We ran HSE06 on r²SCAN geometries on an O atom (bonded to 3 In and 1 Zn; 3.69 Å from the defect) at an O vacancy (charge +2; the missing O was bonded to 3 In; nearest metals In at 2.0 Å, In at 2.3 Å, Zn at 3.3 Å, In at 3.3 Å and In at 3.6 Å) in In-Zn-O in the amorphous phase (In:Zn at. ratio 2:1) (remark: such values missed their lab check; a learned potential made the glass; the structure isn't a minimum in HSE06; includes a lasting rearrangement of the glass) and found that its ¹⁷O quadrupole coupling C_Q (eQV_zz/h) is -2.42 MHz.

When an O atom (neighbours Zn at 1.89 Å (which has 3 O), Zn at 1.96 Å (4 O), Zn at 2.00 Å (4 O), Zn at 2.05 Å (4 O); 3.11 Å from the defect) at an O vacancy (charge 0; the missing O was bonded to 2 In and 2 Zn; nearest metals In at 1.5 Å, Zn at 1.9 Å, Zn at 2.4 Å, In at 2.5 Å and Zn at 2.9 Å) in In-Zn-O in the amorphous phase (In:Zn at. ratio 1:2) (1 eV line broadening, absolute energy scale set by the measured peak of ZnO) is calculated with LAK with a full core hole on r²SCAN geometries (remark: such values missed their lab check; a learned potential made the glass; includes a lasting rearrangement of the glass), the O K-edge absorption onset at a cross section of 0.25 Mb is 532.00 eV, the centroid energy of the O K-edge absorption spectrum between 528 and 548 eV is 538.67 eV, the O K-edge XANES peak energy (peak 1 of 4) is 534.5 eV, the O K-edge NEXAFS peak energy (2nd peak out of 4) is 536.9 eV, the O K-edge photoabsorption peak location (no. 3 of 4) is 542.5 eV and the energy of the 4th of 4 peaks in the oxygen K-edge X-ray absorption spectrum is 547.1 eV.

In experiments on GaAs (F-43m), the defect level above the valence band is 0.15 eV (for Cu, double acceptor, first ionisation level) and the defect level above the valence band is 0.47 eV (for Cu, double acceptor, second ionization level). When the Cu_{Ga} defect in zinc-blende GaAs (total spin moment of 1 μB in the -1 charge state and 0 μB in the -2 charge state) is calculated with DD-r²SCAN, the double acceptor level (2−/−) above E_v is 0.58 eV and the double acceptor level (2−/−) below E_c is 0.77 eV.

We ran r²SCAN+rVV10//rev-vdW-DF2 on CH3CH(CH3)OH* dissociation into CH3CH(CH2)OH* + H* on the Rh(111) surface at an acac coverage of 1.9 nm⁻² (1.57 nm² cell, acac: acetylacetonate) (remark: the same calculation in rev-vdW-DF2 missed its lab check on clean surfaces' barriers; the slab's lower magnetic state isn't used) and found that its E_TS − E_IS, with the adsorbed reactant as initial state is 0.78 eV.

We ran r2SCAN on an Be atom occupying an W site in amorphous W39Si23N38 (sample mean, one value per site) (remark: a learned potential made the glass) and found that its atomic magnetic moment of Be is 0 Bohr magnetons and its distance from Be to its nearest neighbor is 1.65 Å.

When a metal with a share of the trapped electrons at an O vacancy (charge 0) in In-Zn-O in the amorphous phase (In:Zn at. ratio 1:3) is calculated with r2SCAN (remark: such values missed their lab check, which had only other elements; a learned potential made the glass; most sites may ionize in a larger cell; some sites include a lasting rearrangement of the glass), the average absolute ¹¹⁵In quadrupole coupling constant C_Q for the 5 sites where In is bonded to 5 O is 210 MHz.

We ran RPBE//rev-vdW-DF2 on the reaction Hdmap* → dmap* + H* on Al/Cu-terminated θ-CuAl2(101) (Hdmap: 1-dimethylamino-2-propanol, dmap: 1-dimethylamino-2-propoxide) and found that its E_TS − E_IS, with the adsorbed reactant as initial state is 0.43 eV and its apparent activation energy relative to the gas-phase reactant is 0.27 eV.

When gaseous MoCp2(NH2) (name: amidobis(cyclopentadienyl)molybdenum) is calculated with binary-encounter-Bethe (BEB) theory on G0W0 levels//ωB97X-D3(BJ) (remark: not checked against measurements), the peak total electron-impact ionisation cross-section is 36.0 Å² and the E(σ_max) for electron-impact ionization is 68 eV.